compound	space group	case	functional	remark	result
Ni5Al	P-62m	Sn substituting for Al, 1 in 6	r2SCAN+rVV10	-	DOS within ~0.4 eV of E_F 1.056 states/eV per atom; spin polarization around the Fermi energy -55.15 %; total magnetic moment per cell 12.87 μB; max. atomic spin moment m_s 0.571 μB
hexagonal NpIrSn	P-62m, No. 189	(10-10) slab, slab thickness = 6.3 Å	PBEsol	-	mean nearest-neighbor separation 2.728 angstrom; slab thickness between the outermost nuclei 4.881 angstrom; separation of the closest pair of atoms 2.659 angstrom
monoclinic MgSbSe₂Br	C2/m, No. 12	(110) slab, slab thickness = 11.3 Å	HSE06	-	mean nearest-neighbor separation 2.570 angstrom; slab thickness between the outermost nuclei 10.61 angstrom; separation of the closest pair of atoms 2.491 angstrom
Ba3FeSb2O6	P-3m1	(10-10) surface, 10.0 Å film	r2SCAN	not the ground state	vacuum work function 2.8 eV
rhombohedral TiF	R-3m, No. 166	freestanding sheet, 2-layer-thick film	MS-PBEl	-	DOS within ~0.2 eV of E_F 0.325 states/eV per atom
monoclinic MgCd₂Zn₂S₅	Cm, No. 8	(010) slab, slab thickness = 7.9 Å	r2SCAN	-	ionization energy 6.4 eV
orthorhombic TaVGa	Imma, No. 74	-	PBEsol	-	bulk modulus K 195 GPa
monoclinic Cd₂P₃I	C2/c, No. 15	(010) slab, slab thickness = 4.6 Å	PET-OMat-S+D3(BJ) (machine-learned potential)	-	specific surface energy 0.8 J/m²
cubic Nb₆RhNi	Pm-3, No. 200	neutral Ni on the Rh site, 32-atom host supercell, chemical potentials taken from the elemental phases	PBEsol	-	energy of formation 0.9 eV
tetragonal Pr₂BiO₂	I4/mmm, No. 139	-	BEEF-vdW	-	magnetic moment per atom 0.8 μB per atom
tetragonal Y₄InSe₃	I4/mmm, No. 139	(100) slab, slab thickness = 8.7 Å	r2SCAN	-	specific surface energy 0.7 J/m²
FeSb2Se4	P-1	-	PBEsol	not the ground state	DOS within ~0.4 eV of E_F 0.684 states/eV per atom; spin polarization around the Fermi energy -46.28 %; max. atomic spin moment m_s 3.128 μB